Computed values

Mg3AsP [Cmme, No. 67]
functional: GGA-PBEsol
remark: doubtful: the cell and its end members may not have kept one structure
mixing energy relative to Mg3P2 and Mg3As2 in the Pn-3m structure: 1.055 meV per atom